DFT results

Q: What does PET-MAD-S 1.6 (machine-learned potential) give for Ti<sub>2</sub>ZrPb<sub>3</sub>O<sub>9</sub> (Pmm2) (under biaxial strain of -1% in the (001) plane)?
A: The volume is 13.5 Å³ per atom.

Task: estimate the PBE+D3 result for SnSi5C6 (P3m1) (+1.2% biaxial strain in the (0001) plane) (remark: doubtful: it includes the strain energy of another functional's geometry).
Answer: strain-induced change in total energy 6.421 meV per atom